DFT results

CaGd7Ni8O16 (P-1) was studied in HSE06 hybrid DFT (remark: the magnetic order is undecided), where its magnetic moment per atom equals 1.25 μB/atom.

CdRhZr4 (P4/mmm) was studied in r2SCAN meta-GGA, where its formation energy from the elements equals -0.36 eV atom⁻¹.

Ce4F24Na4Rb7Sr (Cmm2) was studied in r2SCAN+U, where its formation energy from the elements equals -3.53 eV atom⁻¹.

Within r2SCAN+rVV10, Mo2O8Zr (P-3m1) is found to have a depth of the hole polaron level of 1.84 eV, an E_ST(h⁺) of 0.78 eV and a STH level depth on oxygen of 1.84 eV.

Within r2SCAN meta-GGA, Au8Cu4Sr (I4/mmm) is found to have a bulk modulus B_0 of 125 GPa.

Within r2SCANh, Bi3O28PaY12 (C2/m) is found to have a calculated band gap in the presence of spin-orbit coupling of 3.11 eV, a volumetric mass density of 6.47 g/cc and a decomposition energy ΔE_d (compound minus competing phases) of 34 meV atom⁻¹.

CdLi2SnTe4 (I-4) was studied in HSE06 hybrid DFT, where its calculated VBM–CBM gap equals 1.82 eV.

Within DFT (PBEsol), Cr3Ge (Pm-3n) (elements: metals) is found to have a lowest antisite pair formation energy of 2.53 eV.

the AsSe3Tl3 (01-12) surface (R3m) was studied in r2SCAN meta-GGA, where its E_surf equals 0.16 J/m2.

Within r2SCAN meta-GGA, scheelite O4SrW is found to have a self-trapping energy of the electron polaron of 0.87 eV and an electron polaron level below the CBM of 1.99 eV.

Al2O6Sr3 (R-3) was studied in r2SCAN meta-GGA, where its G equals 52 GPa and its Young's modulus (Y) equals 134 GPa.

Within r2SCAN+rVV10, I4Li2Sr (Pnma) is found to have a bulk modulus B_0 of 20 GPa.